First-principles data

Q: What does DFT (r2SCAN) give for Na₂FeAuAs₂ (P4̄m2)?
A: The maximum atomic magnetic moment μ_max is 3.31 μ_B, the net magnetization is 0.00 T and the energetic preference for ferromagnetism over the lowest-lying alternative ordering is -249 meV per magnetic atom.

Q: What does r2SCAN+U give for LiMnF₄ (P2₁/c) (element: Li)?
A: The computed electronic band gap of the fully Li-deintercalated structure is 1.43 eV.

Task: estimate the r2SCAN+rVV10 result for Rb₂Pt₃Te₄ (Fmmm).
Answer: bulk modulus 24 GPa

Q: What does DFT (r2SCAN) give for monoclinic Li₂ZrO₃ (C2/c)?
A: The E_f is -2.96 eV atom⁻¹.
Experimentally, it has a formation enthalpy of -3.0405 eV/atom (298.15 K).

Task: estimate the r2SCAN+U result for Ni₃MnO₄ (I4/mmm).
Answer: volume 9.6 Å³/atom

Task: estimate the r2SCAN+rVV10 result for Sc₂GeF₈ (Cc).
Answer: shear modulus μ 23 GPa and elastic modulus (E) 55 GPa

Q: What does r2SCAN+rVV10 give for CsMgAlCl₆ (P312)?
A: The magnetic moment per atom is 0.00 μ_B/atom.

Q: What does r2SCAN+U give for Co₂VO₅ (C2/c)?
A: The density is 4.35 g/cc.

Q: What does r2SCAN+rVV10 give for RbLaHf₂O₆ (Amm2) (treated as non-magnetic)?
A: The volume is 13.9 Å³/atom.

Q: What does r2SCAN+rVV10 give for BaAu2Te2 (Pnma)?
A: The E_f is -0.83 eV atom⁻¹.

Task: estimate the hybrid DFT (HSE06) result for Cs2CdSe2 (Ibam).
Answer: computed E_g 2.95 eV

Q: What does DFT (r2SCAN) give for Au₃Zn (Imma)?
A: The density is 16.34 g/cc, the energy relative to the most stable decomposition products is 27 meV per atom, the cohesive energy per atom is 3.06 eV atom⁻¹ and the N(E_F) is 0.30 per eV per atom.

Q: What does hybrid DFT (HSE06) give for Cs₂Pt₃S₄ (Fmmm)?
A: The computed E_g is 2.61 eV.

Q: What does HSEsol give for Ca₃BiO₃Br₃ (R3m)?
A: The magnetic moment per atom is 0.00 μ_B/atom.

Q: What does DFT (r2SCAN) give for RbBa2InS4 (Ama2)?
A: The volume is 28.8 Å³/atom.

Q: What does hybrid DFT (HSE06) give for NaLiAl2Te4 (I-4)?
A: The magnetic moment per atom is 0.00 μ_B/atom.

Q: What does hybrid DFT (HSE06) give for Hg3BeTe4 (P-43m)?
A: The volume is 31.6 Å³/atom.

Q: What does r2SCAN+rVV10 give for Cs₅CrP₂H₂ (P4₂/m)?
A: The E_f is -0.33 eV atom⁻¹.

Task: estimate the r2SCAN+rVV10 result for CdFeTe₂ (Pmc2₁).
Answer: volume 31.1 Å³/atom

Task: estimate the r2SCAN+rVV10 result for Rb₄CaBr₆ (R3̄c).
Answer: volume 36.5 Å³/atom

Task: estimate the DFT (r2SCAN) result for TiNiGe (Pnma).
Answer: volume 13.7 Å³/atom

Task: estimate the DFT (r2SCAN) result for MnO₂ (Pa3̄).
Answer: magnetic moment per atom 0.00 μ_B/atom

Task: estimate the r2SCAN+rVV10 result for BeBrF (C2/c).
Answer: volume 20.4 Å³/atom

Task: estimate the DFT (r2SCAN) result for Fe₃Cr₅S₁₂ (P1).
Answer: density 3.71 g/cc, energy relative to the most stable decomposition products 39 meV per atom and cohesive energy per atom 4.17 eV atom⁻¹